Se5Ti in Cmcm, orthorhombic | r²SCAN+SOC (remark: The undoped crystal's own electrons and holes change the coefficient by 10 μV/K or more up to 10¹⁹ per cm³ at 300 K, up to 10¹⁹ at 600 K and up to 10²⁰ at 900 K, and the second set's often at heavier doping and lower temperature too. Those values, of which some even have their sign reversed, hang on the gap, and on giving electrons and holes the same relaxation time. r2SCAN usually makes a gap too narrow) | 900 K thermoelectric power (TEP) without doping -1 μV/K
cadmium selenide in P63mc, hexagonal, Gd_Cd center, lattice site 2a (0 0 0), growth environment most favourable for its incorporation | r²SCAN+rVV10 with HSE06 band edges (remark: further charges may be stable) | defect formation energy ΔH_D,q (q = +1, E_F = E_V) -0.34 eV | defect formation energy ΔH_D,q (q = 0, E_F = E_V) 1.20 eV
FeNi3Pt in P-1 | r2SCAN | η_Q(Fe) 0.63 | V_zz at the Pt nucleus -2.55 ×10²¹ V/m² | η_Q(Pt) 1
Ba6P2Pd in C2/m, monoclinic | r²SCAN+rVV10 | ρλ along the worst axis 511 ×10⁻¹⁶ Ω m²